DFT results

With r2SCAN, we obtain for a pair made of a substitutional F impurity at the N site and a substitutional F impurity at the N site in gallium nitride (charge +2, C1 symmetry, atom: the defect's F with the longer distance to its nearest Ga, with 3 Ga and 1 F as neighbours) a single-atom spring constant k<sub>max</sub> along the stiffest direction with all other atoms clamped of 7.68 eV/Å², a second-largest eigenvalue of the single-atom Hessian (all other atoms frozen) of 4.61 eV/Å² and a self-force constant along the softest principal axis with the rest of the lattice frozen of 3.60 eV/Å². With r2SCAN, we obtain for Na on Zn's site next to interstitial H in zinc-blende ZnS [F-43m] (charge 0, C3v symmetry, atom: the defect's Na, with 6 S, 1 H and 3 Zn as neighbours) a single-atom spring constant k<sub>max</sub> along the stiffest direction with all other atoms clamped of 6.56 eV/Å², a second-largest eigenvalue of the single-atom Hessian (all other atoms frozen) of 6.53 eV/Å² and a self-force constant along the softest principal axis with the rest of the lattice frozen of 2.24 eV/Å². With r2SCAN, we obtain for a pair made of a substitutional Si impurity at the Hf site and a substitutional F impurity at the O site in baddeleyite-type hafnia (charge +1, at a 3-fold site of O, C1 symmetry, atom: the defect's F, with 2 Hf, 1 O and 1 Si as neighbours) a single-atom spring constant k<sub>max</sub> along the stiffest direction with all other atoms clamped of 10.1 eV/Å², a second-largest eigenvalue of the single-atom Hessian (all other atoms frozen) of 8.64 eV/Å² and a self-force constant along the softest principal axis with the rest of the lattice frozen of 3.30 eV/Å². With r2SCAN, we obtain for a pair made of a substitutional P impurity at the Si site and a C-on-Si antisite in 4H-silicon carbide [P6<sub>3</sub>mc] (4H polytype, charge +1, C1 symmetry, atom: the defect's C, with 4 C as neighbours) a single-atom spring constant k<sub>max</sub> along the stiffest direction with all other atoms clamped of 21.7 eV/Å², a second-largest eigenvalue of the single-atom Hessian (all other atoms frozen) of 21.5 eV/Å² and a self-force constant along the softest principal axis with the rest of the lattice frozen of 19.1 eV/Å². Calculations on a pair made of an O interstitial defect and a substitutional In impurity in silicon (charge +1, Cs symmetry, atom: the defect's O, with 2 Si as neighbours) with r2SCAN (remark: the structure may be metastable in r2SCAN) yield a single-atom spring constant k<sub>max</sub> along the stiffest direction with all other atoms clamped of 43.1 eV/Å², a second-largest eigenvalue of the single-atom Hessian (all other atoms frozen) of 5.51 eV/Å² and a self-force constant along the softest principal axis with the rest of the lattice frozen of 2.03 eV/Å². Calculations on C on Si's site next to Ge on Si's site in beta-Si3N4 [P63/m] (charge 0, Cs symmetry, atom: the defect's C, with 4 N as neighbours) with r2SCAN yield a single-atom spring constant k<sub>max</sub> along the stiffest direction with all other atoms clamped of 27.6 eV/Å², a second-largest eigenvalue of the single-atom Hessian (all other atoms frozen) of 27.0 eV/Å² and a self-force constant along the softest principal axis with the rest of the lattice frozen of 23.9 eV/Å². With r2SCAN, we obtain for a pair made of a substitutional F impurity at the O site and a substitutional F impurity at the O site in sinoite (disilicon dinitride oxide) (charge 0, C1 symmetry, atom: the defect's F with the longer distance to its nearest Si, with 2 Si as neighbours) a single-atom spring constant k<sub>max</sub> along the stiffest direction with all other atoms clamped of 15.0 eV/Å², a second-largest eigenvalue of the single-atom Hessian (all other atoms frozen) of 5.31 eV/Å² and a self-force constant along the softest principal axis with the rest of the lattice frozen of 3.89 eV/Å². Calculations on Al on Ga's site next to interstitial O in InGaZnO4 [P2/m] (Ga and Zn ordered in rows, charge +2, C1 symmetry, atom: the defect's O, with 2 O and 1 In as neighbours) with r2SCAN yield a single-atom spring constant k<sub>max</sub> along the stiffest direction with all other atoms clamped of 31.6 eV/Å², a second-largest eigenvalue of the single-atom Hessian (all other atoms frozen) of 20.0 eV/Å² and a self-force constant along the softest principal axis with the rest of the lattice frozen of 5.05 eV/Å². With r2SCAN, we obtain for a pair made of a substitutional P impurity at the Si site and a substitutional C impurity at the O site in α-quartz silica (charge +1, C1 symmetry, atom: the defect's P, with 3 O and 1 C as neighbours) a single-atom spring constant k<sub>max</sub> along the stiffest direction with all other atoms clamped of 62.3 eV/Å², a second-largest eigenvalue of the single-atom Hessian (all other atoms frozen) of 59.3 eV/Å² and a self-force constant along the softest principal axis with the rest of the lattice frozen of 52.2 eV/Å². Calculations on a pair made of a substitutional O impurity at the N site and a substitutional Ge impurity at the Al site in aluminum nitride (charge -2, Cs symmetry, atom: the defect's O, with 3 Al as neighbours) with r2SCAN yield a single-atom spring constant k<sub>max</sub> along the stiffest direction with all other atoms clamped of 25.0 eV/Å², a second-largest eigenvalue of the single-atom Hessian (all other atoms frozen) of 23.4 eV/Å² and a self-force constant along the softest principal axis with the rest of the lattice frozen of 7.51 eV/Å². Calculations on a pair made of the Al vacancy and a substitutional C impurity at the Al site in alpha-aluminum oxide (charge -2, C3 symmetry, atom: the defect's C, with 3 O as neighbours) with r2SCAN yield a single-atom spring constant k<sub>max</sub> along the stiffest direction with all other atoms clamped of 73.5 eV/Å², a second-largest eigenvalue of the single-atom Hessian (all other atoms frozen) of 73.1 eV/Å² and a self-force constant along the softest principal axis with the rest of the lattice frozen of 21.2 eV/Å². With r2SCAN, we obtain for a pair made of the Sc vacancy and a substitutional N impurity at the O site in cubic scandia [Ia-3] (charge +2, C1 symmetry, atom: the defect's N, with 2 O as neighbours) a single-atom spring constant k<sub>max</sub> along the stiffest direction with all other atoms clamped of 53.5 eV/Å², a second-largest eigenvalue of the single-atom Hessian (all other atoms frozen) of 49.8 eV/Å² and a self-force constant along the softest principal axis with the rest of the lattice frozen of 2.92 eV/Å². With r2SCAN, we obtain for a pair made of interstitial Ga and a substitutional N impurity at the O site in beta-gallium(III) oxide [C2/m] (charge +2, at a 3-fold site of O and a 4-fold site of Ga, C1 but nearly Cs symmetry, atom: the defect's N, with 4 Ga as neighbours) a single-atom spring constant k<sub>max</sub> along the stiffest direction with all other atoms clamped of 33.1 eV/Å², a second-largest eigenvalue of the single-atom Hessian (all other atoms frozen) of 23.8 eV/Å² and a self-force constant along the softest principal axis with the rest of the lattice frozen of 17.2 eV/Å². Calculations on a pair made of a substitutional C impurity at the O site and a substitutional C impurity at the O site in m-zirconium dioxide (charge +2, at a 3-fold site of O, C1 symmetry, atom: one of the defect's two C, with 1 C and 3 Zr as neighbours) with r2SCAN (remark: the structure may be metastable in r2SCAN) yield a single-atom spring constant k<sub>max</sub> along the stiffest direction with all other atoms clamped of 82.1 eV/Å², a second-largest eigenvalue of the single-atom Hessian (all other atoms frozen) of 9.87 eV/Å² and a self-force constant along the softest principal axis with the rest of the lattice frozen of 5.21 eV/Å². Calculations on a pair made of a H interstitial defect and a substitutional F impurity at the O site in ordered Hf<sub>0.5</sub>Zr<sub>0.5</sub>O<sub>2</sub> [Pc] (polar orthorhombic phase, Hf and Zr in alternate (001) planes, charge 0, at a 3-fold site of O, C1 symmetry, atom: the defect's H, with 1 Hf, 1 F, 1 Zr and 4 O as neighbours) with r2SCAN yield a single-atom spring constant k<sub>max</sub> along the stiffest direction with all other atoms clamped of 8.87 eV/Å², a second-largest eigenvalue of the single-atom Hessian (all other atoms frozen) of 5.26 eV/Å², a self-force constant along the softest principal axis with the rest of the lattice frozen of 3.84 eV/Å² and a decrease in harmonic zero-point energy on replacing hydrogen with deuterium of 67 meV. Calculations on a pair made of a H interstitial defect and the W vacancy in 2H-tungsten diselenide (2H polytype, at the measured lattice, charge -1, C2v symmetry, atom: the defect's H, with 2 W as neighbours) with r2SCAN (remark: the ground state's spin is unsure; may depend on the cell's size and k-points) yield a single-atom spring constant k<sub>max</sub> along the stiffest direction with all other atoms clamped of 6.08 eV/Å², a second-largest eigenvalue of the single-atom Hessian (all other atoms frozen) of 5.82 eV/Å², a self-force constant along the softest principal axis with the rest of the lattice frozen of 2.35 eV/Å² and a decrease in harmonic zero-point energy on replacing hydrogen with deuterium of 60 meV. Calculations on interstitial H next to interstitial H in hexagonal La2O3 [P-3m1] (charge +2, at a 4-fold site of O, C1 but nearly Cs symmetry, atom: the other of the defect's two H, with 1 O and 3 La as neighbours) with r2SCAN yield a single-atom spring constant k<sub>max</sub> along the stiffest direction with all other atoms clamped of 34.6 eV/Å², a second-largest eigenvalue of the single-atom Hessian (all other atoms frozen) of 5.05 eV/Å², a self-force constant along the softest principal axis with the rest of the lattice frozen of 3.40 eV/Å² and a decrease in harmonic zero-point energy on replacing hydrogen with deuterium of 92 meV. Calculations on a pair made of a H interstitial defect and a substitutional N impurity at the O site in zircon-type hafnium silicate (charge +2, C1 symmetry, atom: the defect's N, with 1 H, 1 O, 1 Si and 1 Hf as neighbours) with r2SCAN yield a single-atom spring constant k<sub>max</sub> along the stiffest direction with all other atoms clamped of 48.8 eV/Å², a second-largest eigenvalue of the single-atom Hessian (all other atoms frozen) of 31.3 eV/Å² and a self-force constant along the softest principal axis with the rest of the lattice frozen of 20.4 eV/Å². Calculations on a pair made of a H interstitial defect and a substitutional B impurity at the Be site in wurtzite beryllium oxide [P6<sub>3</sub>mc] (charge -2, C1 symmetry, atom: the defect's B, with 1 H, 2 O and 2 Be as neighbours) with r2SCAN yield a single-atom spring constant k<sub>max</sub> along the stiffest direction with all other atoms clamped of 46.1 eV/Å², a second-largest eigenvalue of the single-atom Hessian (all other atoms frozen) of 28.1 eV/Å² and a self-force constant along the softest principal axis with the rest of the lattice frozen of 15.0 eV/Å². Calculations on a H interstitial defect in zinc-blende Si<sub>0.5</sub>Ge<sub>0.5</sub> (an ordered alloy, charge +1, C3v symmetry, atom: the defect's H, with 1 Si and 1 Ge as neighbours) with r2SCAN yield a single-atom spring constant k<sub>max</sub> along the stiffest direction with all other atoms clamped of 15.6 eV/Å², a second-largest eigenvalue of the single-atom Hessian (all other atoms frozen) of 0.38 eV/Å², a self-force constant along the softest principal axis with the rest of the lattice frozen of 0.37 eV/Å² and a decrease in harmonic zero-point energy on replacing hydrogen with deuterium of 48 meV. Calculations on a substitutional N impurity at the P site in gallium phosphide (charge 0, Td symmetry, atom: the defect's N, with 4 Ga as neighbours) with r2SCAN yield a single-atom spring constant k<sub>max</sub> along the stiffest direction with all other atoms clamped of 11.1 eV/Å², a second-largest eigenvalue of the single-atom Hessian (all other atoms frozen) of 11.1 eV/Å² and a self-force constant along the softest principal axis with the rest of the lattice frozen of 11.0 eV/Å². With r2SCAN, we obtain for a pair made of a substitutional B impurity at the Mg site and a substitutional B impurity at the Mg site in magnesium oxide (charge 0, C2 symmetry, atom: one of the defect's two B, with 3 O, 1 B and 3 Mg as neighbours) (remark: the structure may be metastable in r2SCAN) a single-atom spring constant k<sub>max</sub> along the stiffest direction with all other atoms clamped of 47.3 eV/Å², a second-largest eigenvalue of the single-atom Hessian (all other atoms frozen) of 19.5 eV/Å² and a self-force constant along the softest principal axis with the rest of the lattice frozen of 14.1 eV/Å².